Simulation summary

According to DFT (r2SCAN), fluorite cadmium(II) fluoride has a volumetric mass density of 6.39 g/cm3, a decomposition energy (negative if stable) of -860 meV atom⁻¹ and an atomisation energy per atom of 3.44 eV per atom. In the lab, CdF2 (Fm-3m) shows a density of 6.33 g/cm³ (298 K) and a cohesive energy of 229.8 kcal/mol.
At the DFT (r2SCAN) level, ReRu₂OsIr₄ (Amm2, #38) shows a volumetric mass density of 19.97 g/cm3, a decomposition energy (negative if stable) of 13 meV atom⁻¹, an atomisation energy per atom of 7.20 eV per atom and an electronic density of states at the Fermi level N(EF) of 0.79 per eV per atom.
At the DFT (r2SCAN) level, V2SnC MAX phase (P63/mmc) shows a volumetric mass density of 7.14 g/cm3, a decomposition energy (negative if stable) of 44 meV atom⁻¹, an atomisation energy per atom of 5.44 eV per atom and an electronic density of states at the Fermi level N(EF) of 0.56 per eV per atom.
According to r2SCAN+U, NiPdO₃ (R3̄, #148) has a volumetric mass density of 6.86 g/cm3 and a decomposition energy (negative if stable) of -25 meV atom⁻¹.
At the r2SCAN+rVV10 level, Mg2Sc2Te5 (C2/m) shows a volumetric mass density of 5.05 g/cm3 and an atomisation energy per atom of 3.92 eV per atom.
According to DFT (r2SCAN), KCuFe₂Se₄·H₂O (P4₁, #76) has a volumetric mass density of 3.93 g/cm3, a decomposition energy (negative if stable) of 28 meV atom⁻¹ and an atomisation energy per atom of 3.61 eV per atom.
At the r2SCAN+U level, NiFeInO₄ (P2₁/m, #11) shows a volumetric mass density of 5.90 g/cm3 and a decomposition energy (negative if stable) of 62 meV atom⁻¹.
At the DFT (r2SCAN) level, TaMn₆Pd (Amm2, #38) shows a volumetric mass density of 8.62 g/cm3, a decomposition energy (negative if stable) of 111 meV atom⁻¹, an atomisation energy per atom of 3.99 eV per atom and an electronic density of states at the Fermi level N(EF) of 0.67 per eV per atom.
According to DFT (r2SCAN), Fe15Al4Ge4O32 (R3) has a volumetric mass density of 5.08 g/cm3, a decomposition energy (negative if stable) of 54 meV atom⁻¹ and an atomisation energy per atom of 5.36 eV per atom.
According to r2SCAN+rVV10, HfTiMnNiSi₂ (P2₁/m, #11) has a volumetric mass density of 7.75 g/cm3, a decomposition energy (negative if stable) of 19 meV atom⁻¹, an atomisation energy per atom of 5.73 eV per atom and an electronic density of states at the Fermi level N(EF) of 0.35 per eV per atom.
According to DFT (r2SCAN), α-quartz silicon dioxide has a volumetric mass density of 2.63 g/cm3, a decomposition energy (negative if stable) of -390 meV atom⁻¹ and an atomisation energy per atom of 6.47 eV per atom. As measured, it has a density of 2.65 g/cm³ (β-quartz (low-temperature form, trigonal), 293 K) and a cohesive energy of 6.41 eV per atom (α-quartz).
At the DFT (r2SCAN) level, TaRu (P2/m) shows a volumetric mass density of 14.83 g/cm3, a decomposition energy (negative if stable) of -33 meV atom⁻¹, an atomisation energy per atom of 7.55 eV per atom and an electronic density of states at the Fermi level N(EF) of 0.25 per eV per atom. Experimentally, TaRu (L1_0, P4/mmm) has a density of 14.83 g/cm³.
According to r2SCAN+U, vanadium(IV) oxide (Pmma, #51) has a volumetric mass density of 4.65 g/cm3 and a decomposition energy (negative if stable) of 8 meV atom⁻¹. As measured, VO2 (P21/c) has a density of 4.65 g/cm³ (specific gravity).
At the DFT (r2SCAN) level, Na₅LiB₆O₁₂ (C2, #5) shows a volumetric mass density of 3.17 g/cm3 and a decomposition energy (negative if stable) of 78 meV atom⁻¹.
According to DFT (r2SCAN), Mn5Co2Al (P4/mmm) has a volumetric mass density of 6.64 g/cm3, a decomposition energy (negative if stable) of 15 meV atom⁻¹, an atomisation energy per atom of 3.89 eV per atom and an electronic density of states at the Fermi level N(EF) of 0.35 per eV per atom.
At the DFT (r2SCAN) level, TaRu₃ (Pm3̄m, #221) shows a volumetric mass density of 13.85 g/cm3, a decomposition energy (negative if stable) of 65 meV atom⁻¹, an atomisation energy per atom of 6.91 eV per atom and an electronic density of states at the Fermi level N(EF) of 1.02 per eV per atom.
According to DFT (r2SCAN), Y₂Zn₂TaN₅ (Pm, #6) has a volumetric mass density of 7.01 g/cm3, a decomposition energy (negative if stable) of 52 meV atom⁻¹ and an atomisation energy per atom of 5.45 eV per atom.
According to r2SCAN+rVV10, AuSnO(BO₃) (P1̄, #2) has a volumetric mass density of 6.71 g/cm3, a decomposition energy (negative if stable) of 177 meV atom⁻¹ and an atomisation energy per atom of 5.17 eV per atom.
According to r2SCAN+rVV10, PtWSe3 (P21/c) has a volumetric mass density of 9.51 g/cm3, a decomposition energy (negative if stable) of 77 meV atom⁻¹ and an atomisation energy per atom of 4.97 eV per atom.
According to DFT (r2SCAN), BaMn₃RuF₁₁ (P6₃, #173) has a volumetric mass density of 4.50 g/cm3, a decomposition energy (negative if stable) of 75 meV atom⁻¹ and an atomisation energy per atom of 4.61 eV per atom.
At the r2SCAN+U+rVV10 level, nickel monoxide (Fm3̄m, #225) shows a volumetric mass density of 6.84 g/cm3. As measured, it has a density of 6.67 g/cm³ (cubic, 298 K).
At the DFT (r2SCAN) level, LiInTh₂N₄ (Cmmm, #65) shows a volumetric mass density of 8.74 g/cm3, a decomposition energy (negative if stable) of 141 meV atom⁻¹ and an atomisation energy per atom of 5.44 eV per atom.
According to r2SCAN+rVV10, IrO(OH) (Pmn2₁, #31) has a volumetric mass density of 11.18 g/cm3, a decomposition energy (negative if stable) of 107 meV atom⁻¹ and an atomisation energy per atom of 4.76 eV per atom.
At the DFT (r2SCAN) level, Ni2TaSi (P63mc) shows a volumetric mass density of 10.97 g/cm3, a decomposition energy (negative if stable) of 86 meV atom⁻¹, an atomisation energy per atom of 6.03 eV per atom and an electronic density of states at the Fermi level N(EF) of 0.65 per eV per atom.